DFT results

With DFT-PBE, we obtain for Nb2Lu4O11 in #3 a volume of 13 Å³ per atom.

With DFT-r2SCAN, we obtain for ReTiLaKO6 in #12 a mass density of 6.88 g/cm³, an energy above the convex hull of competing phases of 43 meV atom⁻¹ and an E_coh per atom of 6.20 eV per atom.

With DFT-r2SCAN, we obtain for AlLiSi2N4 in #82 a calculated E_gap of 3.9 eV.

With r2SCAN+rVV10, we obtain for Rh3Mn4Te4 in #38 a mass density of 7.77 g/cm³, an E_coh per atom of 4.19 eV per atom and a density of states at the Fermi level of 0.375 per eV per atom.